DFT results

[r2SCAN meta-GGA] Y₃Ge₆N₁₁ [P4bm]: electron effective mass in the ab plane = 0.64 m_0, electron effective mass along c = 0.87 m_0
[r2SCAN meta-GGA] MgNi₆Si₄ [P6̄m2]: spectral reflectance R(λ) at 450 nm = 51 %, spectral reflectance R(λ) at 550 nm = 51 %, spectral reflectance R(λ) at 633 nm = 46 %, spectral reflectance R(λ) at 650 nm = 47 %